Crystal  Case  Method  Remark  Result
elementary reaction Al(C2H5)3(ads) + ZrCl4(ads) → Al(C2H5)3Cl(ads) + ZrCl3(ads) on the Al-terminated (110) surface of ZrAl3 (D0_23)  -  rev-vdW-DF2  this method puts whole depositions too far uphill  reaction energy with each species adsorbed separately 0.96 eV
nitrogen on the oxygen site near the interface of a-Al2O3 on a-InGaZn4O7  interface 1, depth 2.3 Å into a-Al2O3, 4 aluminum neighbors  HISS  one site in one model; shallow levels aren't counted; includes a wider rearrangement of the stack; a more oxidized form may be more stable  stable defect charge at EF − EV = 0, with EV that of a-InGaZn4O7 5 e; stable charge state at the CBM of amorphous InGaZn4O7 -1 e